DFT results

According to DFT (r2SCAN), hexagonal RuSiZr (P6̄2m) (remark: metallic, and in good metals electrons carry most of the heat) has a Pugh ratio (K/G) of 1.88, a longitudinal wave speed cL of 6.72 km s⁻¹, a transverse elastic wave velocity vt of 3.75 km s⁻¹, an average elastic wave velocity vm of 4.17 km s⁻¹, a θ_Debye of 495 K and a κ_min of 1.3 W/mK. According to DFT (r2SCAN), cubic FeHf₂Mn (Fm3̄m) has a real dielectric function ε1(633 nm) of 0.50 and an ε2 at 633 nm of 8.4. At the DFT (r2SCAN) level, tetragonal Co₂CuY₅ (I4/mcm) shows a heat of formation of -0.07 eV per atom. At the r2SCAN+U level, monoclinic Ca₂CrO₆Ti (P2₁/c) shows a magnetic polarization J of 0.22 T. According to r2SCAN+rVV10, monoclinic C₁₇H₁₆N₂O₅ (Cc) has a volume per atom of 9.4 Å^3/atom. At the r2SCAN+rVV10 level, triclinic C₂₄H₂₀N₂O₆ (P1̄) shows a modulus of elasticity in shear of 5.7 GPa, a tensile modulus of 15.0 GPa, a Poisson's coefficient ν of 0.31, a ρ of 1.51 g/cm^3, a bulk modulus under hydrostatic loading of 12.5 GPa and an elastic anisotropy (universal index) of 5.8. At the r2SCAN+rVV10 level, C12H10Cl2N2O6 (P-1) shows a C 2p orbital occupancy per atom of 2.4, an occupied C 2p band center relative to the valence band maximum of -5.31 eV, a H 1s orbital occupancy per atom of 0.6, an occupied H 1s band center relative to the valence band maximum of -6.03 eV, an O 2p orbital occupancy per atom of 4.7 and an occupied O 2p band center relative to the valence band maximum of -3.39 eV. According to r2SCAN+U, pseudobrookite-type CoO₅Ti₂ has an EFG tensor eigenvalue Vzz for Co of 4.96 ×10²¹ V/m², an EFG asymmetry parameter η at the Co site of 0.69, a modulus of the cobalt nuclear quadrupole coupling e²Qq/h of 50.4 MHz, a highest nuclear quadrupole resonance frequency of cobalt of 10.2 MHz, an EFG tensor eigenvalue Vzz for Ti of 1.81 ×10²¹ V/m² and an EFG asymmetry parameter η at the Ti site of 0.60.